First-principles data

With LAK ΔSCF on r²SCAN geometries, we obtain for an In atom (with a share of the trapped electrons; neighbours O at 2.10, 2.12, 2.16 and 2.27 Å; nearest metal In at 2.67 Å; 4.92 Å from the defect) at interstitial H (charge -1; as a hydroxyl; nearest metals Ga at 2.6 Å, In at 2.7 Å, In at 2.7 Å, In at 2.9 Å and Zn at 3.0 Å) in amorphous InGaZnO4 of low density (5.24 g/cm³) (remark: not checked against measurements; a learned potential made the glass; metals trap two of the electrons, and in HSE06 such forms are almost never as stable as charge +1; includes a lasting rearrangement of the glass; without the cell's charged background, about 0.2 eV higher per unit of positive charge) an In 3d core-level shift (CLS) from the mean In binding energy in the pristine film of -0.61 eV.